DFT results

| Compound | Space group | System | Functional | Result | measured |
|---|---|---|---|---|---|
| Al2NiMg | Cmcm | - | r²SCAN | r²SCAN fraction of the positive part of CTE(300 K) compensated by modes with γ_i < 0 0.00 %; fully quasi-harmonic mean linear thermal expansivity at room temperature computed with r2SCAN 14.2 10⁻⁶/K | - |
| Ga3AsS3 | P63mc | - | r2SCAN+rVV10 | computed energy band gap 2.03 eV | - |
| calcium metaborate(I) | - | - | r²SCAN | crystal density 2.71 g/cm3; E_hull (compound itself excluded from the hull) 22 meV/atom; cohesive energy (E_coh) 6.60 eV atom⁻¹ | density = 2.7 g/cm³ (orthorhombic) |
| C16 NiZr2 | I4/mcm | spin polarization neglected | r²SCAN | crystal density 7.30 g/cm3; cohesive energy (E_coh) 5.63 eV atom⁻¹; electronic density of states at the Fermi level N(E_F) 0.952 per eV per atom | NiZr2 (I4/mcm): density = 7.234 g/cm³ (single crystal, 293 K) |